Relaxed structures from a DFT study of these cases:
- interstitial N in Al2La (Fd-3m)
- interstitial N next to a vacancy of La in Al2La (Fd-3m)
- interstitial N next to a vacancy of Al in Al2La (Fd-3m)

They can include metastable forms and reference structures, such as a clean host or a free molecule. Learned potentials proposed many of the starting structures, and made any amorphous part.

A periodic cell (Al128La64N), relaxed in r2SCAN:
193
Lattice="0 -16.2707 0 -16.2707 0 0 0 0 -16.2707" pbc="T T T"
Al -3.035 -15.251 -15.254
Al -9.168 -13.222 -15.254
Al -7.136 -11.191 -15.254
Al -13.222 -9.168 -15.254
Al -5.104 -9.142 -15.255
Al -11.191 -7.136 -15.254
Al -3.061 -7.099 -15.255
Al -9.142 -5.104 -15.255
Al -1.012 -5.067 -15.254
Al -7.099 -3.061 -15.255
Al -15.251 -3.035 -15.254
Al -5.067 -1.012 -15.254
Al -11.117 -15.325 -15.233
Al -1.086 -13.148 -15.233
Al -15.325 -11.117 -15.233
Al -13.148 -1.086 -15.233
La -6.102 -14.237 -14.237
La -10.191 -10.191 -14.245
La -2.081 -10.123 -14.22
La -14.237 -6.102 -14.237
La -6.102 -6.102 -14.233
La -10.123 -2.081 -14.22
La -2.013 -2.013 -14.245
La -14.237 -14.237 -14.077
Al -9.147 -15.269 -13.22
Al -1.031 -15.261 -13.214
Al -11.172 -13.213 -13.214
Al -3.056 -13.204 -13.22
Al -13.213 -11.172 -13.214
Al -5.101 -11.185 -13.219
Al -7.131 -9.154 -13.222
Al -15.269 -9.147 -13.22
Al -9.154 -7.131 -13.222
Al -1.018 -7.102 -13.219
Al -11.185 -5.101 -13.219
Al -3.049 -5.072 -13.222
Al -13.204 -3.056 -13.22
Al -5.072 -3.049 -13.222
Al -15.261 -1.031 -13.214
Al -7.102 -1.018 -13.219
La -8.136 -12.204 -12.198
La -0.003 -12.2 -12.203
La -12.204 -8.136 -12.198
La -4.074 -8.129 -12.206
La -8.129 -4.074 -12.206
La 0.001 -4.067 -12.198
La -12.2 -0.003 -12.203
La -4.067 0.001 -12.198
Al -7.113 -15.257 -11.184
Al -5.09 -13.217 -11.184
Al -11.183 -11.183 -11.178
Al -3.054 -11.184 -11.185
Al -9.154 -9.154 -11.186
Al -1.019 -9.149 -11.185
Al -15.257 -7.113 -11.184
Al -7.121 -7.121 -11.186
Al -13.217 -5.09 -11.184
Al -5.082 -5.082 -11.186
Al -11.184 -3.054 -11.185
Al -3.049 -3.049 -11.186
Al -9.149 -1.019 -11.185
Al -1.02 -1.02 -11.178
Al -15.275 -15.275 -11.119
Al -13.199 -13.199 -11.119
La -10.164 -14.24 -10.169
La -2.039 -14.234 -10.169
La -14.24 -10.164 -10.169
La -6.103 -10.167 -10.168
La -10.167 -6.103 -10.168
La -2.036 -6.101 -10.168
La -14.234 -2.039 -10.169
La -6.101 -2.036 -10.168
Al -5.087 -15.254 -9.151
Al -7.116 -13.22 -9.151
Al -9.15 -11.184 -9.153
Al -1.019 -11.184 -9.154
Al -3.052 -9.151 -9.151
Al -11.184 -9.15 -9.153
Al -13.22 -7.116 -9.151
Al -5.085 -7.118 -9.152
Al -15.254 -5.087 -9.151
Al -7.118 -5.085 -9.152
Al -9.151 -3.052 -9.151
Al -1.019 -3.053 -9.153
Al -11.184 -1.019 -9.154
Al -3.053 -1.019 -9.153
Al -13.213 -15.261 -9.148
Al -15.261 -13.213 -9.148
La -12.191 -12.191 -8.132
La -4.068 -12.202 -8.135
La -8.135 -8.135 -8.136
La -0.001 -8.135 -8.135
La -12.202 -4.068 -8.135
La -4.068 -4.068 -8.136
La -8.135 -0.001 -8.135
La -0.012 -0.012 -8.132
Al -11.181 -15.255 -7.122
Al -3.056 -15.254 -7.119
Al -9.147 -13.22 -7.119
Al -1.022 -13.218 -7.122
Al -15.255 -11.181 -7.122
Al -7.117 -11.186 -7.118
Al -5.084 -9.153 -7.119
Al -13.22 -9.147 -7.119
Al -11.186 -7.117 -7.118
Al -3.05 -7.119 -7.119
Al -9.153 -5.084 -7.119
Al -1.017 -5.086 -7.118
Al -15.254 -3.056 -7.119
Al -7.119 -3.05 -7.119
Al -13.218 -1.022 -7.122
Al -5.086 -1.017 -7.118
La -14.237 -14.237 -6.133
La -6.102 -14.237 -6.1
La -10.163 -10.163 -6.108
La -2.035 -10.168 -6.096
La -14.237 -6.102 -6.1
La -6.102 -6.102 -6.103
La -10.168 -2.035 -6.096
La -2.04 -2.04 -6.108
Al -9.147 -15.256 -5.087
Al -1.019 -15.254 -5.095
Al -11.184 -13.22 -5.095
Al -3.056 -13.218 -5.087
Al -13.22 -11.184 -5.095
Al -5.086 -11.184 -5.084
Al -7.12 -9.153 -5.085
Al -15.256 -9.147 -5.087
Al -9.153 -7.12 -5.085
Al -1.019 -7.117 -5.084
Al -11.184 -5.086 -5.084
Al -3.05 -5.083 -5.085
Al -13.218 -3.056 -5.087
Al -5.083 -3.05 -5.085
Al -15.254 -1.019 -5.095
Al -7.117 -1.019 -5.084
La -8.135 -12.202 -4.067
La -0.001 -12.202 -4.076
La -12.202 -8.135 -4.067
La -4.076 -8.127 -4.072
La -8.127 -4.076 -4.072
La -0.001 -4.068 -4.067
La -12.202 -0.001 -4.076
La -4.068 -0.001 -4.067
Al -15.256 -15.256 -3.137
Al -13.218 -13.218 -3.137
Al -11.19 -11.19 -3.056
Al -3.062 -11.177 -3.053
Al -9.159 -9.159 -3.054
Al -1.026 -9.141 -3.053
Al -7.119 -7.119 -3.051
Al -5.084 -5.084 -3.051
Al -11.177 -3.062 -3.053
Al -3.044 -3.044 -3.054
Al -9.141 -1.026 -3.053
Al -1.013 -1.013 -3.056
Al -7.116 -15.255 -3.05
Al -5.087 -13.219 -3.05
Al -15.255 -7.116 -3.05
Al -13.219 -5.087 -3.05
La -10.162 -14.231 -2.044
La -2.041 -14.243 -2.044
La -14.231 -10.162 -2.044
La -6.11 -10.17 -2.033
La -10.17 -6.11 -2.033
La -2.033 -6.093 -2.033
La -14.243 -2.041 -2.044
La -6.093 -2.033 -2.033
Al -13.132 -15.342 -1.094
Al -15.342 -13.132 -1.094
Al -5.077 -15.251 -1.013
Al -7.126 -13.223 -1.013
Al -9.177 -11.198 -1.013
Al -1.056 -11.147 -0.994
Al -11.198 -9.177 -1.013
Al -3.073 -9.13 -1.023
Al -13.223 -7.126 -1.013
Al -5.09 -7.113 -1.018
Al -15.251 -5.077 -1.013
Al -7.113 -5.09 -1.018
Al -9.13 -3.073 -1.023
Al -1.005 -3.026 -1.013
Al -11.147 -1.056 -0.994
Al -3.026 -1.005 -1.013
N -14.237 -14.237 -0.092
La -16.124 -16.124 -0.045
La -12.35 -12.35 -0.045
La -4.092 -12.186 -0.001
La -8.145 -8.145 -0.006
La -0.017 -8.111 -0.001
La -12.186 -4.092 -0.001
La -4.058 -4.058 -0.006
La -8.111 -0.017 -0.001

A periodic cell (Al128La63N), relaxed in r2SCAN:
192
Lattice="0 -16.2707 0 -16.2707 0 0 0 0 -16.2707" pbc="T T T"
La -12.214 -12.222 -16.253
La -4.066 -4.07 -16.265
Al -11.212 -15.26 -15.275
Al -9.171 -13.225 -15.26
Al -7.12 -11.186 -15.256
Al -13.225 -9.156 -15.251
Al -5.085 -9.156 -15.256
Al -11.181 -7.123 -15.253
Al -3.047 -7.113 -15.252
Al -9.147 -5.093 -15.254
Al -1.02 -5.054 -15.251
Al -15.248 -11.136 -15.248
Al -15.23 -3.078 -15.23
Al -7.117 -3.057 -15.249
Al -13.157 -1.085 -15.243
Al -5.082 -1.024 -15.233
Al -3.181 -15.247 -15.124
Al -1.127 -13.158 -15.143
La -14.622 -14.506 -14.622
La -1.896 -1.883 -14.374
La -6.155 -14.223 -14.205
La -10.177 -10.179 -14.232
La -2.033 -10.168 -14.237
La -14.221 -6.115 -14.221
La -6.094 -6.101 -14.236
La -10.154 -2.051 -14.229
Al -9.184 -15.257 -13.229
Al -11.221 -13.228 -13.243
Al -3.116 -13.23 -13.155
Al -13.228 -11.199 -13.228
Al -5.098 -11.179 -13.21
Al -15.251 -9.156 -13.225
Al -7.118 -9.152 -13.218
Al -9.148 -7.12 -13.219
Al -1.019 -7.113 -13.223
Al -11.18 -5.091 -13.214
Al -3.035 -5.052 -13.236
Al -13.203 -3.071 -13.203
Al -5.061 -3.042 -13.233
Al -15.243 -1.085 -13.157
Al -7.131 -1.022 -13.221
Al -1.147 -15.247 -13.09
La -12.254 -16.242 -12.254
La -16.253 -12.222 -12.214
La -8.144 -12.202 -12.201
La -12.194 -8.126 -12.194
La -4.066 -8.135 -12.205
La -8.133 -4.068 -12.202
La -0.005 -4.07 -12.205
La -4.113 -0.02 -12.158
Al -15.275 -15.26 -11.212
Al -7.145 -15.255 -11.17
Al -13.243 -13.228 -11.221
Al -5.116 -13.21 -11.155
Al -11.197 -11.185 -11.197
Al -3.061 -11.179 -11.173
Al -9.152 -9.151 -11.186
Al -1.014 -9.156 -11.186
Al -15.253 -7.123 -11.181
Al -7.117 -7.116 -11.187
Al -13.214 -5.091 -11.18
Al -5.078 -5.077 -11.193
Al -11.187 -3.049 -11.187
Al -3.038 -3.042 -11.209
Al -9.17 -1.011 -11.188
Al -1.038 -1.024 -11.188
La -10.19 -14.226 -10.19
La -14.232 -10.179 -10.177
La -6.111 -10.16 -10.16
La -10.168 -6.1 -10.168
La -2.035 -6.101 -10.177
La -14.229 -2.051 -10.154
La -6.103 -2.034 -10.167
La -2.066 -14.223 -10.116
Al -13.229 -15.257 -9.184
Al -15.26 -13.225 -9.171
Al -9.152 -11.183 -9.152
Al -1.014 -11.186 -9.15
Al -11.186 -9.151 -9.152
Al -3.052 -9.152 -9.153
Al -5.084 -7.116 -9.153
Al -7.118 -5.082 -9.152
Al -1.021 -3.057 -9.154
Al -9.155 -3.049 -9.155
Al -11.188 -1.011 -9.17
Al -5.101 -15.255 -9.126
Al -7.127 -13.219 -9.144
Al -13.219 -7.12 -9.148
Al -15.254 -5.093 -9.147
Al -3.05 -1.022 -9.14
La -12.201 -12.202 -8.144
La -4.07 -12.202 -8.127
La -8.135 -8.132 -8.135
La 0 -8.14 -8.135
La -12.202 -4.068 -8.133
La -4.068 -4.068 -8.138
La -8.135 -0.004 -8.135
La 0 -0.009 -8.135
Al -11.17 -15.255 -7.145
Al -3.042 -15.257 -7.087
Al -9.144 -13.219 -7.127
Al -1.011 -13.225 -7.1
Al -15.256 -11.186 -7.12
Al -7.118 -11.183 -7.118
Al -13.218 -9.152 -7.118
Al -5.084 -9.151 -7.118
Al -11.187 -7.116 -7.117
Al -3.051 -7.12 -7.123
Al -9.152 -5.082 -7.118
Al -1.016 -5.093 -7.124
Al -15.249 -3.057 -7.117
Al -7.116 -3.049 -7.116
Al -13.221 -1.022 -7.131
Al -5.083 -1.011 -7.1
La -14.205 -14.223 -6.155
La -6.081 -14.226 -6.081
La -10.16 -10.16 -6.111
La -2.039 -10.179 -6.094
La -14.236 -6.101 -6.094
La -6.103 -6.1 -6.103
La -2.041 -2.051 -6.117
La -10.167 -2.034 -6.103
Al -9.126 -15.255 -5.101
Al -0.996 -15.26 -5.058
Al -11.155 -13.21 -5.116
Al -3.027 -13.228 -5.05
Al -13.21 -11.179 -5.098
Al -5.073 -11.185 -5.073
Al -15.256 -9.156 -5.085
Al -7.118 -9.151 -5.084
Al -9.153 -7.116 -5.084
Al -1.018 -7.123 -5.09
Al -11.193 -5.077 -5.078
Al -3.056 -5.091 -5.091
Al -13.233 -3.042 -5.061
Al -5.084 -3.049 -5.084
Al -15.233 -1.024 -5.082
Al -7.1 -1.011 -5.083
La -8.127 -12.202 -4.07
La -0.018 -12.222 -4.057
La -12.205 -8.135 -4.066
La -4.077 -8.126 -4.077
La -16.265 -4.07 -4.066
La -8.138 -4.068 -4.068
La -12.158 -0.02 -4.113
La -4.016 -16.242 -4.016
Al -15.124 -15.247 -3.181
Al -13.155 -13.23 -3.116
Al -11.173 -11.179 -3.061
Al -9.153 -9.152 -3.052
Al -7.123 -7.12 -3.051
Al -5.091 -5.091 -3.056
Al -3.068 -3.071 -3.068
Al -1.028 -1.085 -3.114
Al -7.087 -15.257 -3.042
Al -5.05 -13.228 -3.027
Al -3.043 -11.199 -3.043
Al -1.02 -9.156 -3.045
Al -15.252 -7.113 -3.047
Al -13.236 -5.052 -3.035
Al -11.209 -3.042 -3.038
Al -9.14 -1.022 -3.05
La -10.116 -14.223 -2.066
La -14.237 -10.168 -2.033
La -6.094 -10.179 -2.039
La -10.177 -6.101 -2.035
La -2.05 -6.115 -2.05
La -6.117 -2.051 -2.041
La -14.374 -1.883 -1.896
La -1.648 -14.506 -1.648
Al -13.09 -15.247 -1.147
Al -15.143 -13.158 -1.127
Al -5.058 -15.26 -0.996
Al -7.1 -13.225 -1.011
Al -9.15 -11.186 -1.014
Al -1.023 -11.136 -1.023
Al -11.186 -9.156 -1.014
Al -3.045 -9.156 -1.02
Al -13.223 -7.113 -1.019
Al -5.09 -7.123 -1.018
Al -15.251 -5.054 -1.02
Al -7.124 -5.093 -1.016
Al -9.154 -3.057 -1.021
Al -1.041 -3.078 -1.041
Al -3.114 -1.085 -1.028
Al -11.188 -1.024 -1.038
N 0 -14.148 0
La -4.057 -12.222 -0.018
La -8.135 -8.14 0
La 0 -8.095 0
La -12.205 -4.07 -0.005
La -8.135 -0.009 0

A periodic cell (Al128La63N), relaxed in r2SCAN:
192
Lattice="0 -16.2707 0 -16.2707 0 0 0 0 -16.2707" pbc="T T T"
La -12.19 -12.194 -16.261
La -8.132 -8.135 -16.269
La -4.106 -4.116 -16.238
Al -11.197 -15.251 -15.251
Al -9.156 -13.223 -15.257
Al -7.109 -11.182 -15.261
Al -13.22 -9.155 -15.253
Al -5.081 -9.158 -15.262
Al -11.177 -7.116 -15.256
Al -3.042 -7.114 -15.251
Al -9.15 -5.085 -15.256
Al -1.014 -5.027 -15.252
Al -1.027 -13.146 -15.167
Al -15.243 -11.187 -15.243
Al -15.162 -3.152 -15.162
Al -7.111 -3.046 -15.249
Al -13.176 -1.033 -15.206
Al -5.038 -1.018 -15.246
Al -3.192 -15.158 -15.109
La -1.783 -1.765 -14.558
La -14.377 -14.373 -14.377
La -6.14 -14.208 -14.206
La -10.168 -10.172 -14.235
La -2.042 -10.137 -14.224
La -14.211 -6.131 -14.211
La -6.089 -6.094 -14.238
La -10.142 -2.043 -14.226
Al -9.161 -15.256 -13.222
Al -1.033 -15.203 -13.179
Al -11.213 -13.235 -13.234
Al -3.081 -13.18 -13.18
Al -13.231 -11.21 -13.231
Al -5.088 -11.176 -13.217
Al -15.253 -9.155 -13.22
Al -7.116 -9.15 -13.223
Al -9.147 -7.118 -13.221
Al -1.015 -7.098 -13.219
Al -11.174 -5.09 -13.212
Al -3.018 -5.037 -13.238
Al -13.189 -3.074 -13.189
Al -5.039 -3.022 -13.238
Al -15.206 -1.033 -13.176
Al -7.105 -1.018 -13.216
La -12.203 -16.267 -12.203
La -16.261 -12.194 -12.19
La -8.144 -12.203 -12.206
La -12.202 -8.141 -12.202
La -4.067 -8.128 -12.205
La -8.13 -4.069 -12.203
La -0.004 -4.044 -12.212
La -4.054 -0.009 -12.195
Al -15.251 -15.251 -11.197
Al -7.121 -15.255 -11.175
Al -13.234 -13.235 -11.213
Al -5.092 -13.211 -11.172
Al -11.194 -11.193 -11.194
Al -3.058 -11.171 -11.172
Al -9.152 -9.152 -11.188
Al -1.016 -9.14 -11.179
Al -15.256 -7.116 -11.177
Al -7.116 -7.117 -11.191
Al -13.212 -5.09 -11.174
Al -5.073 -5.072 -11.202
Al -11.174 -3.058 -11.174
Al -3.023 -3.024 -11.232
Al -9.145 -1.016 -11.182
Al -1.013 -1.014 -11.223
La -10.172 -14.233 -10.172
La -14.235 -10.172 -10.168
La -6.105 -10.166 -10.168
La -10.167 -6.105 -10.167
La -2.038 -6.09 -10.18
La -6.092 -2.037 -10.177
La -2.042 -14.226 -10.138
La -14.226 -2.043 -10.142
Al -13.222 -15.256 -9.161
Al -15.257 -13.223 -9.156
Al -9.152 -11.185 -9.152
Al -11.188 -9.152 -9.152
Al -3.051 -9.148 -9.15
Al -5.087 -7.121 -9.157
Al -7.121 -5.086 -9.157
Al -9.151 -3.05 -9.151
Al -1.018 -3.04 -9.163
Al -3.04 -1.019 -9.158
Al -5.086 -15.254 -9.145
Al -7.121 -13.219 -9.148
Al -1.017 -11.182 -9.138
Al -13.221 -7.118 -9.147
Al -15.256 -5.085 -9.15
Al -11.182 -1.016 -9.145
La -4.07 -4.069 -8.157
La -8.133 -16.269 -8.133
La -12.206 -12.203 -8.144
La -4.072 -12.199 -8.133
La -16.269 -8.135 -8.132
La -8.14 -8.136 -8.14
La -12.203 -4.069 -8.13
La -0.003 -0.003 -8.102
Al -11.175 -15.255 -7.121
Al -3.041 -15.249 -7.103
Al -9.148 -13.219 -7.121
Al -1.019 -13.223 -7.092
Al -15.261 -11.182 -7.109
Al -7.12 -11.185 -7.12
Al -5.089 -9.154 -7.124
Al -13.223 -9.15 -7.116
Al -11.191 -7.117 -7.116
Al -3.056 -7.127 -7.129
Al -9.157 -5.086 -7.121
Al -1.023 -5.094 -7.133
Al -7.125 -3.055 -7.125
Al -15.249 -3.046 -7.111
Al -13.216 -1.018 -7.105
Al -5.09 -1.018 -7.126
La -14.206 -14.208 -6.14
La -6.087 -14.232 -6.087
La -10.168 -10.166 -6.105
La -2.042 -10.187 -6.087
La -14.238 -6.094 -6.089
La -6.116 -6.114 -6.116
La -2.054 -2.054 -6.122
La -10.177 -2.037 -6.092
Al -9.145 -15.254 -5.086
Al -11.172 -13.211 -5.092
Al -13.217 -11.176 -5.088
Al -5.077 -11.196 -5.077
Al -15.262 -9.158 -5.081
Al -7.124 -9.154 -5.089
Al -9.157 -7.121 -5.087
Al -1.025 -7.138 -5.091
Al -11.202 -5.072 -5.073
Al -3.072 -5.112 -5.113
Al -5.111 -3.071 -5.111
Al -7.126 -1.018 -5.09
Al -1.014 -15.264 -5.001
Al -3.029 -13.236 -5.045
Al -13.238 -3.022 -5.039
Al -15.246 -1.018 -5.038
La -4.091 -16.232 -4.091
La -8.133 -12.199 -4.072
La -12.205 -8.128 -4.067
La -4.075 -8.149 -4.075
La -16.238 -4.116 -4.106
La -8.157 -4.069 -4.07
La -12.195 -0.009 -4.054
La -0.027 -12.236 -4.02
Al -15.109 -15.158 -3.192
Al -1.102 -1.177 -3.182
Al -13.18 -13.18 -3.081
Al -11.172 -11.171 -3.058
Al -9.15 -9.148 -3.051
Al -7.129 -7.127 -3.056
Al -5.113 -5.112 -3.072
Al -3.132 -3.136 -3.132
Al -7.103 -15.249 -3.041
Al -5.045 -13.236 -3.029
Al -3.034 -11.214 -3.034
Al -1.02 -9.167 -3.04
Al -15.251 -7.114 -3.042
Al -13.238 -5.037 -3.018
Al -11.232 -3.024 -3.023
Al -9.158 -1.019 -3.04
La -6.122 -2.054 -2.054
La -10.138 -14.226 -2.042
La -6.087 -10.187 -2.042
La -14.224 -10.137 -2.042
La -10.18 -6.09 -2.038
La -2.048 -6.115 -2.048
La -14.558 -1.765 -1.783
La -1.56 -14.847 -1.56
N -1.22 -1.15 -1.22
Al -1.098 -3.107 -1.098
Al -3.182 -1.177 -1.102
Al -5.001 -15.264 -1.014
Al -13.179 -15.203 -1.033
Al -7.092 -13.223 -1.019
Al -15.167 -13.146 -1.027
Al -9.138 -11.182 -1.017
Al -1.01 -11.229 -1.01
Al -3.04 -9.167 -1.02
Al -11.179 -9.14 -1.016
Al -13.219 -7.098 -1.015
Al -5.091 -7.138 -1.025
Al -7.133 -5.094 -1.023
Al -15.252 -5.027 -1.014
Al -9.163 -3.04 -1.018
Al -11.223 -1.014 -1.013
La -4.02 -12.236 -0.027
La -0.002 -8.101 -0.002
La -12.212 -4.044 -0.004
La -8.102 -0.003 -0.003

A periodic cell (Al127La64N), relaxed in r2SCAN:
192
Lattice="0 -16.2707 0 -16.2707 0 0 0 0 -16.2707" pbc="T T T"
La -12.197 -12.202 -16.263
La -16.269 -0.004 -16.269
Al -3.053 -15.256 -15.253
Al -9.152 -13.226 -15.255
Al -1.025 -13.219 -15.257
Al -15.26 -11.199 -15.26
Al -7.126 -11.184 -15.258
Al -13.236 -9.168 -15.288
Al -5.081 -9.155 -15.272
Al -11.174 -7.116 -15.283
Al -3.042 -7.122 -15.26
Al -9.134 -5.078 -15.267
Al -7.116 -3.047 -15.256
Al -13.212 -1.027 -15.253
Al -5.084 -1.016 -15.253
Al -11.191 -15.249 -15.249
Al -1.009 -5.089 -15.249
Al -15.247 -3.062 -15.247
La -14.278 -14.282 -14.278
La -10.181 -10.181 -14.279
La -6.063 -6.082 -14.266
La -6.106 -14.237 -14.234
La -2.049 -10.175 -14.238
La -14.219 -6.129 -14.219
La -10.165 -2.031 -14.235
La -2.031 -2.035 -14.239
Al -7.129 -9.135 -13.255
Al -9.078 -7.074 -13.308
Al -9.154 -15.251 -13.223
Al -1.024 -15.257 -13.214
Al -11.231 -13.221 -13.234
Al -3.054 -13.22 -13.22
Al -13.249 -11.235 -13.249
Al -5.092 -11.194 -13.229
Al -15.288 -9.168 -13.236
Al -1.025 -7.122 -13.22
Al -11.175 -5.076 -13.229
Al -3.042 -5.083 -13.217
Al -13.215 -3.047 -13.215
Al -5.083 -3.045 -13.219
Al -15.253 -1.027 -13.212
Al -7.121 -1.016 -13.218
La -12.198 -16.25 -12.198
La -16.263 -12.202 -12.197
La -8.102 -12.225 -12.216
La -12.245 -8.088 -12.245
La -4.089 -8.143 -12.212
La -8.139 -4.064 -12.2
La -0.001 -4.067 -12.201
La -4.067 0.001 -12.203
Al -7.122 -15.252 -11.182
Al -15.249 -15.249 -11.191
Al -13.234 -13.221 -11.231
Al -5.09 -13.224 -11.187
Al -3.057 -11.186 -11.187
Al -8.998 -9.159 -11.16
Al -1.023 -9.154 -11.185
Al -15.283 -7.116 -11.174
Al -7.112 -7.118 -11.199
Al -13.229 -5.076 -11.175
Al -5.085 -5.078 -11.19
Al -11.179 -3.046 -11.179
Al -3.049 -3.048 -11.187
Al -9.154 -1.001 -11.178
Al -1.018 -1.018 -11.185
N -10.702 -8.596 -10.702
La -10.177 -14.215 -10.177
La -2.038 -14.237 -10.17
La -14.279 -10.181 -10.181
La -6.127 -10.18 -10.171
La -10.158 -6.155 -10.158
La -2.045 -6.098 -10.169
La -14.235 -2.031 -10.165
La -6.099 -2.032 -10.167
Al -13.223 -15.251 -9.154
Al -15.255 -13.226 -9.152
Al -1.012 -11.185 -9.156
Al -3.062 -9.158 -9.164
Al -5.071 -7.114 -9.162
Al -7.116 -5.071 -9.161
Al -11.178 -1.001 -9.154
Al -3.051 -1.016 -9.15
Al -5.084 -15.253 -9.148
Al -7.113 -13.228 -9.135
Al -9.099 -11.158 -9.099
Al -13.308 -7.074 -9.078
Al -15.267 -5.078 -9.134
Al -9.149 -3.038 -9.149
Al -1.023 -3.045 -9.147
Al -11.16 -9.159 -8.998
La -8.134 -16.265 -8.134
La -12.216 -12.225 -8.102
La -4.057 -12.205 -8.138
La -0.025 -8.14 -8.131
La -12.2 -4.064 -8.139
La -4.07 -4.064 -8.133
La -0.003 -0.004 -8.134
La -8.05 -8.081 -8.05
Al -11.182 -15.252 -7.122
Al -3.048 -15.257 -7.117
Al -9.135 -13.228 -7.113
Al -1.016 -13.225 -7.121
Al -15.258 -11.184 -7.126
Al -7.105 -11.196 -7.105
Al -5.073 -9.161 -7.115
Al -13.255 -9.135 -7.129
Al -11.199 -7.118 -7.112
Al -3.055 -7.118 -7.117
Al -9.161 -5.071 -7.116
Al -1.026 -5.082 -7.115
Al -15.256 -3.047 -7.116
Al -7.118 -3.043 -7.118
Al -13.218 -1.016 -7.121
Al -5.082 -1.016 -7.117
La -14.234 -14.237 -6.106
La -6.088 -14.246 -6.088
La -10.171 -10.18 -6.127
La -2.039 -10.172 -6.099
La -14.266 -6.082 -6.063
La -6.102 -6.1 -6.102
La -10.167 -2.032 -6.099
La -2.036 -2.034 -6.097
Al -9.148 -15.253 -5.084
Al -1.014 -15.255 -5.086
Al -11.187 -13.224 -5.09
Al -3.049 -13.224 -5.084
Al -13.229 -11.194 -5.092
Al -5.081 -11.193 -5.081
Al -15.272 -9.155 -5.081
Al -7.115 -9.161 -5.073
Al -9.162 -7.114 -5.071
Al -1.028 -7.119 -5.079
Al -11.19 -5.078 -5.085
Al -3.055 -5.086 -5.083
Al -13.219 -3.045 -5.083
Al -5.085 -3.05 -5.085
Al -15.253 -1.016 -5.084
Al -7.117 -1.016 -5.082
La -8.138 -12.205 -4.057
La -0.006 -12.209 -4.068
La -12.212 -8.143 -4.089
La -4.068 -8.136 -4.068
La -8.133 -4.064 -4.07
La 0 -4.068 -4.063
La -12.203 0.001 -4.067
La -4.062 -0.003 -4.062
Al -15.253 -15.256 -3.053
Al -13.22 -13.22 -3.054
Al -11.187 -11.186 -3.057
Al -3.05 -11.188 -3.05
Al -9.164 -9.158 -3.062
Al -7.117 -7.118 -3.055
Al -5.083 -5.086 -3.055
Al -9.15 -1.016 -3.051
Al -7.117 -15.257 -3.048
Al -5.084 -13.224 -3.049
Al -1.02 -9.153 -3.05
Al -15.26 -7.122 -3.042
Al -13.217 -5.083 -3.042
Al -3.05 -3.052 -3.05
Al -11.187 -3.048 -3.049
Al -1.014 -1.018 -3.049
La -10.17 -14.237 -2.038
La -2.035 -14.244 -2.035
La -14.238 -10.175 -2.049
La -6.099 -10.172 -2.039
La -10.169 -6.098 -2.045
La -2.032 -6.098 -2.032
La -14.239 -2.035 -2.031
La -6.097 -2.034 -2.036
Al -13.214 -15.257 -1.024
Al -5.086 -15.255 -1.014
Al -15.257 -13.219 -1.025
Al -7.121 -13.225 -1.016
Al -9.156 -11.185 -1.012
Al -1.02 -11.189 -1.02
Al -11.185 -9.154 -1.023
Al -3.05 -9.153 -1.02
Al -13.22 -7.122 -1.025
Al -5.079 -7.119 -1.028
Al -15.249 -5.089 -1.009
Al -7.115 -5.082 -1.026
Al -1.013 -3.052 -1.013
Al -9.147 -3.045 -1.023
Al -11.185 -1.018 -1.018
Al -3.049 -1.018 -1.014
La -4.068 -12.209 -0.006
La -8.131 -8.14 -0.025
La -0.002 -8.137 -0.002
La -12.201 -4.067 -0.001
La -4.063 -4.068 0
La -8.134 -0.004 -0.003
